Calculated properties

Within r2SCAN+rVV10, an Al atom (in CH3Al; bonded to C, and to Ni and 2 Si of the surface) of reacted AlHMe2 (split into CH4Al (on Ni and Si) and CH3 (on Si)) on clean NiSi(010) (Pnma setting, b the shortest axis) (adsorption density 0.89 nm⁻²) (remark: the thin slab distorts; the surface is metastable, as it has a lower form; other products may be lower) is found to have a r(Al-C) of 1.96 Å, an interatomic distance of the Al-Ni bond (adsorbate to substrate) of 2.54 Å, a shortest adsorbate–surface Al–Si distance of 2.54 Å, an Al-Si bond length to surface (max) of 2.60 Å and a z − z(top heavy atom of the adsorbate-free surface) of 1.5 Å.
An Al atom (in C2H6Al; bonded to 2 C, and to 2 N of the surface) of the adsorbed product of the step N-H* + AlMe3 → N-AlMe2* + CH4 on AlN(10-10) surface with every topmost Al capped by one NH2 and every topmost N by one H (adsorption density 1.08 nm⁻²) was studied in r2SCAN+rVV10 (remark: the product may have lower forms), where its r(Al-C) equals 2.00 Å, its shortest adsorbate–surface Al–N distance equals 1.94 Å, its Al-N bond length to surface (max) equals 1.95 Å and its z − z(top heavy atom of the adsorbate-free surface) equals 0.2 Å.
Within r2SCAN+rVV10, an Al atom (in C2H5Al; bonded to C, and to 2 O of the surface) of the adsorbed product of the step O-H* + O-AlEt2* → (O)2AlEt* + C2H6 (earlier: AlEt3 monomer binds at O-H and loses Et as C2H6) on amorphous SiO2 with 4.1 OH per nm² (coverage 0.69 per nm²) (remark: one small patch, and a learned potential made the glass; the surface is metastable, as it has a lower form; the product may have lower forms) is found to have a r(Al-C) of 1.93 Å, a shortest adsorbate–surface Al–O distance of 1.69 Å, an Al-O bond length to surface (max) of 1.70 Å and a z − z(top heavy atom of the adsorbate-free surface) of 0.5 Å.
Within r2SCAN+rVV10, an Al atom (in CH3Al; bonded to C, and to 3 F of the surface) of reacted AlMe3 (split into CH3Al (on F) and C2H6 (with no bond to the surface)) on fluorinated (-111) face of monoclinic-phase HfO2 carrying 18.3 fluorine atoms per square nanometer (adsorption density 0.76 nm⁻²) (remark: the surface is metastable, as it has a lower form; other products may be lower) is found to have a r(Al-C) of 1.91 Å, a shortest adsorbate–surface Al–F distance of 1.72 Å, an Al-F bond length to surface (max) of 1.77 Å and a z − z(top heavy atom of the adsorbate-free surface) of 0.6 Å.
Within r2SCAN+rVV10, an Al atom (bonded to 2 C and Cl) of gaseous chlorodimethylaluminium (AlMe2Cl) (free gas-phase molecule) is found to have a r(Al-C) of 1.94 Å and a r(Al-Cl) of 2.11 Å.
An Al atom (bonded to 2 C and Cl, and to O of the surface) of intact adsorbed AlMe2Cl on Ir(111)-(2×2)-O (θ = 1/4, fcc sites) (adsorption density 0.98 nm⁻²) was studied in r2SCAN+rVV10 (remark: at best metastable, as a reacted form is lower), where its r(Al-C) equals 1.95 Å, its r(Al-Cl) equals 2.35 Å, its interatomic distance of the Al-O bond (adsorbate to substrate) equals 1.85 Å and its z − z(top heavy atom of the adsorbate-free surface) equals 1.8 Å.
Within RPBE at r2SCAN's lattice, the point defect Al_{C} in 4H-carborundum (P6_3mc) (4H polytype, charge state +4, point group Cs) is found to have a length of the shortest Al–C bond at the defect center in a supercell of 96 lattice sites with single-k-point sampling of 2.007 Å.
An Al atom (in CH3AlCl; bonded to C and Cl, and to 3 N of the surface) of the adsorbed product of the step N-H* + AlMe2Cl → N-AlMeCl* + CH4 on (0001)-oriented β-Si3N4 with surface concentrations of 6.0 × 10¹⁴ NH2/cm² and 6.0 × 10¹⁴ NH/cm² (adsorption density 0.67 nm⁻²) was studied in r2SCAN+rVV10 (remark: the product may have lower forms), where its r(Al-C) equals 1.99 Å, its r(Al-Cl) equals 2.23 Å, its shortest adsorbate–surface Al–N distance equals 1.86 Å, its Al-N bond length to surface (max) equals 2.24 Å and its z − z(top heavy atom of the adsorbate-free surface) equals 0.2 Å.